Compound & System & Functional & Remark & Specific resistance added to the clean boundary's [fΩ m²] & Specific resistance [fΩ m²] & Mean electron reflection probability [%] & Landauer conductance per area [×10¹⁵ S/m²] \\
\hline
Sn at the Σ7(321)[$\bar{1}$11] symmetric tilt GB in fcc Ir & substituted for Ir, areal solute concentration 3.62 atoms/nm² & PBEsol + Landauer transport & the same calculation in r2SCAN missed its lab check on pure metals' clean boundaries; may not be converged & 0.145 & 0.869 & 63.7 & 0.7326 \\
N at the Σ5 (310)[001] symmetric tilt grain boundary in bcc W & interstitial, 1.26 solute atoms per nm² & LAK + Landauer transport & the same calculation in r2SCAN missed its lab check on pure metals' clean boundaries; may not be converged & 0.13 & 1.42 & 52.0 & 0.3669 \\
Σ3 (112)[1$\bar{1}$0] symmetric tilt grain boundary in L1₂ Al$_{3}$Sc with Mn at the Al site & 1.22 at/nm² of solute & PBEsol + Landauer transport & the same calculation in r2SCAN missed its lab check on pure metals' clean boundaries; what a magnetic solute adds depends strongly on the functional; may not be converged & 0.080 & 1.81 & 50.6 & 0.2789 \\
Cu-doped Σ3 (111)[1$\bar{1}$0] coherent twin grain boundary of fcc Al & substituted for Al, areal solute concentration 1.21 atoms/nm² & r2SCAN + Landauer transport & this method missed its lab check on pure metals' clean boundaries; the solute hardly binds there; the solute's site lies off the boundary plane; the functionals differ widely on the added resistance; may not be converged & -0.012 & 0.124 & 14.7 & 1.192 \\
Mn-doped Σ11(332)[1$\bar{1}$0] symmetric tilt grain boundary in bcc Mo & substituted for Mo, areal solute concentration 1.07 atoms/nm² & LDA + Landauer transport & the same calculation in r2SCAN missed its lab check on pure metals' clean boundaries; what a magnetic solute adds depends strongly on the functional; the functionals differ on the solute's moment; may not be converged; its magnetic state is unsure & -0.027 & 0.842 & 51.5 & 0.6123 \\
F at the Σ = 9 (114)[1$\bar{1}$0] symmetric tilt grain boundary in fcc Rh & substituted for Rh, areal solute concentration 3.26 atoms/nm² & PBEsol + Landauer transport & the same calculation in r2SCAN missed its lab check on pure metals' clean boundaries; the solute changed the boundary's structure; may not be converged & 0.087 & 0.505 & 54.4 & 1.075 \\
Mo substituting for Cu at the Σ5 (310)[001] symmetric tilt grain boundary in θ-CuAl2 & 1.1 at/nm² of solute & LAK + Landauer transport & the same calculation in r2SCAN missed its lab check on pure metals' clean boundaries; may include another fault beside the boundary; a lower, rearranged form isn't counted; may not be converged & 0.327 & 0.851 & 43.6 & 0.5127 \\
molybdenum incorporated on the aluminum sublattice at the Σ5 (210) symmetric tilt grain boundary about [001] in CsCl-type RuAl & 0.84 at/nm² of solute & PBEsol + Landauer transport & the same calculation in r2SCAN missed its lab check on pure metals' clean boundaries; the solute hardly binds there; the solute's site lies off the boundary plane; may not be converged & 0.12 & 1.82 & 70.8 & 0.3899 \\
Ru impurity at the Σ17 (410)/[001] symmetric tilt boundary of fcc Cu & substituted for Cu, areal solute concentration 3.79 atoms/nm² & LDA + Landauer transport & the same calculation in r2SCAN missed its lab check on pure metals' clean boundaries; what a magnetic solute adds depends strongly on the functional; the functionals differ on the solute's moment; may not be converged; its magnetic state is unsure & 0.408 & 0.533 & 37.8 & 0.7087 \\
Sn at the (10$\bar{1}$3)[1$\bar{2}$10] symmetric tilt grain boundary in hcp Ru & substituted for Ru, areal solute concentration 4.5 atoms/nm² & r2SCAN + Landauer transport & this method missed its lab check on pure metals' clean boundaries; may not be converged & 0.348 & 0.667 & 54.0 & 0.8097 \\
Mn-for-Si substitution at the Σ3 (112)[1$\bar{1}$0] STGB of fluorite-structured CoSi$_{2}$ & 2.89 at/nm² of solute & r2SCAN + Landauer transport & this method missed its lab check on pure metals' clean boundaries; what a magnetic solute adds depends strongly on the functional; may not be converged & 0.31 & 2.02 & 62.1 & 0.3076 \\
ruthenium incorporated on the aluminum sublattice at the Σ5 (210) symmetric tilt grain boundary about [001] in CsCl-type NiAl & 2.73 at/nm² of solute & r2SCAN + Landauer transport & this method missed its lab check on pure metals' clean boundaries; may not be converged & 0.164 & 0.981 & 50.0 & 0.5093 \\
Ru substituting for Ni at the (111) twin boundary in MnP-type NiSi & 2.63 solute atoms per nm² & LAK + Landauer transport & the same calculation in r2SCAN missed its lab check on pure metals' clean boundaries; may not be converged & -0.050 & 1.57 & 48.8 & 0.3106 \\